When tetragonal Ga4Zn2ZrHf [I4/mmm] (+1% (110) biaxial strain) is calculated with vdW-DF-cx, the density of states N(E) averaged over approximately E_F ± 0.2 eV is 0.267 states/eV per atom.
We ran WC on trigonal Sn2AgCo [P-3m1] and found that its density of states N(E) averaged over approximately E_F ± 0.2 eV is 0.669 states/eV per atom and its average Fermi velocity is 5.306 10⁵ m/s.
We ran PET-MAD-S 1.6 (machine-learned potential) on RaMgBiH [P3m1] and found that its polycrystalline shear modulus in the Voigt-Reuss-Hill approximation is 14.83 GPa, its aggregate Young's modulus Y (VRH) is 38.95 GPa, its elastic stiffness constant C11 is 61.44 GPa, its elastic stiffness constant C12 is 24.86 GPa, its elastic stiffness constant C13 is 25.05 GPa and its elastic stiffness constant C33 is 43.58 GPa.
We ran vdW-DF on infinite-layer SrCuO2 [P4/mmm] and found that its mean atomic volume is 14.3 A^3/atom.
When monoclinic ReTi2SSe5 [Cm] (lattice parameters set to Mo2ReSSe5 values) is calculated with r2SCAN+D3(BJ), the theoretical bandgap energy is 0.00 eV.
We ran GGA-PBEsol on monoclinic MoZrHfN2 [Cm] and found that its mean atomic volume is 12.8 A^3/atom.
When rhombohedral HfCdF6 [R-3] is calculated with GGA-PBEsol (remark: doubtful), the hole effective mass m_h* harmonically averaged over directions is 0.997 m₀.
When tetragonal TaZr5Si4 [P4/m] (+2.4% biaxial strain in (001), no Poisson relaxation) is calculated with r²SCAN, the mean distance to the closest neighbouring atom is 2.671 Å, the d_min(Si–first shell) is 2.499 Å and the longest Si bond length in the first coordination shell is 2.891 Å.